First-principles data

Ru at the Σ5 (310)[001] symmetric tilt grain boundary in fcc Cu, substituting for Cu, 2.47 solute atoms per nm² by r2SCAN + Landauer transport (remark: this method missed its lab check on pure metals' clean boundaries; what a magnetic solute adds depends strongly on the functional; the functionals differ on the solute's moment; may not be converged) => solute-induced increase in specific grain boundary resistance 0.24 fΩ m², AR 0.393 fΩ m², mean reflection coefficient for electrons 31.0 %, areal Landauer conductance 0.7889 ×10¹⁵ S/m²
perovskite-phase LaAlO3, film orientation: (001), biaxial strain: -2%, SG: I4/mcm by r2SCAN+rVV10 (remark: not checked against measurements) => effective coordination number (ECoN) of Al 6, largest aluminum shift from the ideal position 0.00 Å, largest oxygen shift from the ideal position 0.20 Å
gaseous LaMeCl2⁺, doublet, cation of: dichloro(methyl)lanthanum by ωB97X-D3(BJ) => vibrational zero-point energy 0.938 eV, lowest harmonic frequency 25 cm-1, max. harmonic vib. freq. 3272 cm-1
amorphous multicomponent oxide with In, Ga and Zn cations in a mole ratio of 1:1:2, H atom (neighbours Ga at 1.57 Å (which has 3 O), Zn at 2.10 Å (3 O); nearest O at 2.36 and 2.58 Å) at an O vacancy holding two H (charge 0; as two H on metals; the missing O was bonded to 1 In, 1 Ga and 2 Zn; nearest metals In at 1.9 Å, Zn at 2.4 Å, Zn at 2.4 Å, Ga at 2.7 Å and Zn at 3.4 Å) by LAK on r2SCAN geometries (remark: such values missed their lab check, which had only other elements; a learned potential made the glass; includes a lasting rearrangement of the glass) => C_Q (e²qQ/h) of ²H 0.070 MHz, EFG asymmetry parameter η 0.15
cubic gallium arsenide, substitutional P on the Ga site (P_Ga), q = +1, 1 unpaired spin, defect density 1e20 cm⁻³, without phonon-carrier scattering by HSE06 (partly with r2SCAN force constants) + T-matrix and Boltzmann transport (remark: the same calculation in r2SCAN missed its lab check on dopants that give free carriers; leaves out scattering by the defect's spin or reorientation; from a small supercell, whose images affect the defect strongly) => phonon thermal conductivity at 300 K with the defect's mass mismatch but unchanged force constants 41.1 W/mK
gas-phase ligand-exchange reaction ScCl3 + AlH3 → ScHCl2 + AlH2Cl by collision-limit rate theory on PBE0-D3(BJ)//ωB97X-D3(BJ) (remark: not checked against measurements; no saddle was found, and the real rate may be far lower; the pair may be trapped as a complex) => log10 of an upper limit on the rate constant (cm³ molecule⁻¹ s⁻¹) at 100 °C in the high-pressure limit -16.4, log10 of an upper limit on the rate constant (cm³ molecule⁻¹ s⁻¹) at 200 °C in the high-pressure limit -14.5, log10 of an upper limit on the rate constant (cm³ molecule⁻¹ s⁻¹) at 300 °C in the high-pressure limit -13.3, log10 of an upper limit on the rate constant (cm³ molecule⁻¹ s⁻¹) at 400 °C in the high-pressure limit -12.4
amorphous Al2O3 with 7.2 OH per nm², reaction O-H* + MoO2Cl2 → O-MoO2Cl* + HCl at a full inhibitor layer of butylamine (bound by BuNH2 + OH* → C4H10N* + H2O; 3.6 per nm²), 1.11 nm² cell by rev-vdW-DF2//r2SCAN+rVV10 (remark: not checked against measurements; an unconfirmed saddle; one patch of a glass that a learned potential made; the slab has a lower form) => apparent activation energy relative to the separated reactants -0.11 eV, activation barrier from the adsorbed state 0.66 eV
4-atom Au cluster on TiN(111) terminated by a complete NH layer at the positions of the next N layer, minimum-energy configuration found, non-reacted with the surface by r2SCAN+rVV10 (remark: this method missed its lab check; a larger cell may hold a lower, longer shape; an idealized termination) => island binding energy per atom with respect to well-separated adatoms (> 0 if bound) 0.59 eV, E_(N−1) + E1 − EN (adsorbed clusters and isolated adatom) 0.60 eV, formation energy per metal atom (reference: bulk metal) 1.52 eV, Eb = (E_slab + n E_atom − E_cluster/slab)/n 2.30 eV, energy required to break up into separate 2- and 2-atom clusters on the surface 1.09 eV
Hf0.5Zr0.5O2 with the monoclinic P21/c structure, Ga acceptors on 12.5% of the cation sublattice, O-site vacancies (3.12%) providing charge compensation, cell and ions relaxed to zero stress, single Hf14Zr14Ga4O62 SQS cell by PBEsol (remark: not checked against measurements) => smallest pseudocubic lattice constant 5.098 Å, intermediate pseudocubic lattice constant 5.148 Å, length of the longest pseudocubic cell edge 5.284 Å
wurtzite-structure Al0.67Sc0.33N with 4.17% of its cation sites occupied by Gd, cell and ions relaxed to zero stress, single Al30Sc16Gd2N48 SQS cell by r2SCAN+rVV10 => N effective coordination number 3.7, d_mean(N), bond length 1.957 Å
silica (SiO2) (space group P3121), low-quartz structure, shear plane (10-11), shear direction [-12-10], all other stresses zero by r²SCAN (remark: the indices depend on the axes' setting, which may be turned 180° about c from the usual one) => shear force per unit deformed area at 21% shear strain 12.0 GPa, shear force per unit deformed area at 24.5% shear strain 14.2 GPa, shear force per unit deformed area at 28% shear strain 16.4 GPa, shear force per unit deformed area at 31.5% shear strain 18.3 GPa, shear force per unit deformed area at 33.2% shear strain 18.9 GPa, shear force per unit deformed area at 35% shear strain 19.3 GPa
Pd3Bi2S2 (space group C2/m), r2SCAN-relaxed structure, c < b < a by HSE06 => ρλ product (constant mean free path, from the direction-averaged conductivity) 24.6 ×10⁻¹⁶ Ω m²
gas-phase reaction Se(NiPr2)2 → Se(NiPr2) + NiPr2 by CCSD(T)//PBE0-D3(BJ) (remark: not checked against measurements) => bond dissociation enthalpy at 298 K 158.2 kJ mol⁻¹
monoclinic HfO2 (space group P21/c), Mo on Hf's site by DD-RSH-CAM (remark: a further charge may be stable) => highest stable charge q 2 e
zinc-blende ZnS(110), with one H2S for each top Zn, a third of them split into SH and H, Hf atom (in C6H18HfN3; bonded to 3 N, and to 2 S of the surface) of the adsorbed product of the step S-H* + Hf(NMe2)4 → S-Hf(NMe2)3* + HNMe2, coverage 0.82 per nm² by HSE06 ΔSCF on r2SCAN+rVV10 geometries (remark: not checked against measurements; the surface is metastable, as it has a lower form; the product may have lower forms; less sure for a transition metal in a compound) => Hf 4f7/2 core-level binding energy shift relative to hafnium bonded to 4 nitrogen atoms in gas-phase tetrakis(dimethylamido)hafnium -0.17 eV
isolated neutral K–Pt atom pair, lowest potential curve found, separated-atom asymptote set to zero by scalar-relativistic r2SCAN (remark: not checked against measurements; lacks spin-orbit coupling, which matters here) => interaction energy at a separation of 1 Å 144.5 eV, interaction energy at a separation of 1.1 Å 90.77 eV, interaction energy at a separation of 1.2 Å 57.22 eV, interaction energy at a separation of 1.3 Å 35.70 eV, interaction energy at a separation of 1.4 Å 21.77 eV, interaction energy at a separation of 1.5 Å 12.79 eV
gaseous TiCp(OMe)3, name: (cyclopentadienyl)trimethoxotitanium by ωB97X-D3(BJ) => shortest centre–ligand Ti–C bond distance 2.361 Å, longest Ti–C distance from the central atom to a ligand 2.388 Å, shortest centre–ligand Ti–O bond distance 1.797 Å, longest Ti–O distance from the central atom to a ligand 1.817 Å, smallest Cp(centroid)–Ti–O angle 114 deg, θ_max(Cp–Ti–O) 115 deg
wurtzite zinc oxide, S–F complex (S_O–F_O), charge +1, atom: Zn with 2 O at 1.91 Å, 1 F at 2.17 Å and 1 S at 2.22 Å, 2.2 Å from the defect by HSE06 ΔSCF on r2SCAN geometries (remark: such values missed their lab check, which had only other elements) => binding-energy shift of the Zn 2p photoemission peak from its position in the defect-free material 1.12 eV
antipolar orthorhombic (Pbca) HfO2 doped with 6.25 cat.% Si, epitaxially strained to the (111) plane of the polar phase at -3% biaxial strain, in its own lowest-energy orientation, single Hf30Si2O64 SQS by r2SCAN+rVV10 => crystal volume per cation-sublattice site 31.67 Å3, (σxx + σyy)/2 with z along the plane normal, tensile positive -10.3 GPa
β-Si3N4 (space group P63/m), C on Si's site next to Ti on Si's site, charge -2, C1 symmetry, local vibrational mode: the highest of 2 found about its light atoms, mainly a stretch of N-C by RPBE at r2SCAN's lattice (remark: the ground state's spin is unsure; the defect has a further local mode, which wasn't calculated; further local modes may be missing) => harmonic vibrational frequency 1197 cm-1
wurtzite-structure AlN with 16.7% of its cation sites occupied by Y, (0001) film, +1% biaxial strain, one Al40Y8N48 SQS, single-domain by r²SCAN (remark: not checked against measurements) => stress-form piezoelectric constant (e33) 1.92 C m⁻², stress-form piezoelectric constant (e31) -0.65 C m⁻², stress-form piezoelectric constant (e15) -0.30 C m⁻², effective piezoelectric stress coefficient e31,f of a clamped film -1.44 C m⁻²
monoclinic (P21/c) Hf0.5Zr0.5O2 with In on 18.8% of the cation sites and compensating vacancies on 4.69% of the O sites, stress-free, one quasi-random Hf13Zr13In6O61 cell by r²SCAN (remark: not checked against measurements; the polar phase is strongly distorted; a more distorted form of the stress-free polar phase is lower) => energy relative to the polar o-phase (Pca2_1) -56.9 meV per formula unit
CH3CHCHN(CH3)CH3/NiSi(111) with mixed Ni/Si termination by r2SCAN+rVV10//rev-vdW-DF2 (remark: the same calculation in rev-vdW-DF2 missed its lab check) => adsorption energy E_ads (negative = bound) -2.38 eV, formation energy relative to CH4(g), NH3(g) and H2(g) 3.26 eV
amorphous form of InGaZnO4, Ga atom (bonded to 4 O; 3.84 Å from the defect) at interstitial H (charge -1; as H on metal; nearest metals Zn at 1.7 Å, In at 1.9 Å, Zn at 2.7 Å, In at 2.9 Å and Ga at 3.3 Å) by HSE06 on r2SCAN geometries (remark: such values missed their lab check; a learned potential made the glass; usually not the lowest form at this charge; includes a lasting rearrangement of the glass) => C_Q (e²qQ/h) of ⁷¹Ga 13.0 MHz